First-principles data

## InGaZnO4 in the amorphous state, Ga atom (neighbours O at 1.90, 1.90, 1.91 and 1.96 Å; H at 1.90 Å; nearest metal Ga at 3.10 Å; 1.9 Å from the defect) at an O vacancy holding one H (charge +1; as H on metal; the missing O was bonded to 1 In and 2 Ga; nearest metals Ga at 1.9 Å, Ga at 2.1 Å, In at 2.3 Å, Zn at 2.8 Å and Zn at 3.1 Å)
r2SCAN results
remark: not checked against measurements; a learned potential made the glass; includes a lasting rearrangement of the glass; without the cell's charged background, about 0.2 eV higher per unit of positive charge; with the core hole its sign may differ
Ga 1s binding energy shift in the initial-state approximation, relative to the Ga mean in the pristine film: 0.21 eV
Ga 1s binding energy shift in the initial-state approximation, relative to the same atom without the defect: -0.02 eV